First-principles data

At the r²SCAN level, La3Sc (#44) (-2.4% strain applied along the [010] axis) shows a longest Sc–neighbour distance in the first coordination sphere of 3.740 Å and a mean transverse strain ε_trans of 0.721 %.
According to PBEsol, thortveitite (Sc2Si2O7) (#12) (-1% biaxial strain parallel to (001)) has a longest Sc–neighbour distance in the first coordination sphere of 2.160 Å and an out-of-plane strain normal to (001) of 1.025 %.
According to PBEsol, ScInSi2O7 (#5) (under 12 GPa) has a longest Sc–neighbour distance in the first coordination sphere of 2.103 Å and a relative volume change of -6.600 %.
According to PBE, Y2Sc3N5 (#12) (+1.5% biaxial strain parallel to (001)) has a longest Sc–neighbour distance in the first coordination sphere of 2.386 Å and an out-of-plane strain normal to (001) of -0.736 %.
According to PBE, ScInN2 (#12) (+1.6% biaxial strain parallel to (001)) has a longest Sc–neighbour distance in the first coordination sphere of 2.338 Å and an out-of-plane strain normal to (001) of -1.229 %.
At the r²SCAN level, Sc2GaAlO6 (#8) (-3% strain applied along the [010] axis) shows a longest Sc–neighbour distance in the first coordination sphere of 2.226 Å and a mean transverse strain ε_trans of 0.627 %.
At the PBE level, Sc4InAlN6 (C2/m) (+2% uniaxial strain along [001]) shows a longest Sc–neighbour distance in the first coordination sphere of 2.359 Å and a mean transverse strain ε_trans of -0.405 %.
According to PBE, La2ScLuO6 (Pm) (-0.5% uniaxial strain along [001]) has a longest Sc–neighbour distance in the first coordination sphere of 2.049 Å and a mean transverse strain ε_trans of 0.158 %.
According to PBE, ScNbO4 (#65) has a longest Sc–neighbour distance in the first coordination sphere of 2.170 Å.
According to PBEsol, ScIn3N4 (#8) (+0.8% biaxial strain parallel to (001)) has a longest Sc–neighbour distance in the first coordination sphere of 2.108 Å and an out-of-plane strain normal to (001) of -0.819 %.
At the PBE level, InGaScAlO6 (#8) (-0.75% biaxial strain parallel to (001)) shows a longest Sc–neighbour distance in the first coordination sphere of 2.245 Å and an out-of-plane strain normal to (001) of 0.473 %.
According to PBEsol, Sc3Ga2N5 (#12) (-2.25% biaxial strain parallel to (100)) has a longest Sc–neighbour distance in the first coordination sphere of 2.252 Å and an out-of-plane strain normal to (100) of 1.514 %.
According to PBE, BaScInSi2 (#65) (+1.2% biaxial strain parallel to (001)) has a longest Sc–neighbour distance in the first coordination sphere of 2.860 Å and an out-of-plane strain normal to (001) of -1.575 %.
At the PBEsol level, ScAlN2 (C2/m) (+1% biaxial strain in the (001) plane) shows a longest Sc–neighbour distance in the first coordination sphere of 2.237 Å and an out-of-plane strain normal to (001) of -0.629 %.
At the PBE level, ScGaAl2N4 (Pm) (+0.8% biaxial strain in the (001) plane) shows a longest Sc–neighbour distance in the first coordination sphere of 2.154 Å and an out-of-plane strain normal to (001) of -0.626 %.